DFT (PBEsol) run on alpha-cristobalite SiO2 (101) surface carrying 4.9 × 10¹⁴ single silanols/cm², band of the O-H stretch of hydrogen-bonded OH bonded to Si (the lower in wavenumber of 2 such; one mode per cell) at the reacting site after the step O-Hf(C5H5)(NMe2)2* → O-HfH(C5H5)(NMe2)* + MeN=CH2 (earlier: HfCp(NMe2)3 binds at O-H and loses NMe2 as HNMe2), 1.6 nm² cell (remark: the product may have lower forms) finished: bond length averaged over the stretching bonds = 0.992 Å